Calculated properties

| Crystal | Case | Theory | Remark | Result |
|---|---|---|---|---|
| vitreous Si2N2O | reaction Si-O + NH3 → Si-NH2 + H-O of one molecule with one Si-O bond, at one 1.67 Å bond selected for a low product energy, attacked Si coordinated by 2 O and 2 N, leaving O by 2 Si, Si–O–Si angle 89° | r²SCAN+rVV10 | barely checked against measurements; a learned potential made the glass; probably about 0.2 eV too low, to judge by coupled cluster on molecules; a higher saddle may lie on the way | TS energy (relative to the isolated molecule and bare glass) 2.42 eV; barrier to reaction from the molecule's energetically most favourable state beside the bond 1.92 eV |
| amorphous SiO2 with 4.1×10¹⁴ OH/cm² | reaction [C4H7O2]* + Mo(CO)6 → [C4H7O2]Mo(CO)5* + CO at a full inhibitor layer of butanoic acid (bound by nPrCOOH + OH* → C4H7O2* + H2O; 3.4 per nm²), less one molecule per cell,, lateral cell area: 1.45 nm² | rev-vdW-DF2//r²SCAN+rVV10 | not checked against measurements; a higher saddle may lie on the way; an unconfirmed saddle; one patch of a glass that a learned potential made; the slab has a lower form | apparent barrier (transition state vs. separated reactants) 0.66 eV; activation energy Ea referenced to the adsorbed state 1.28 eV |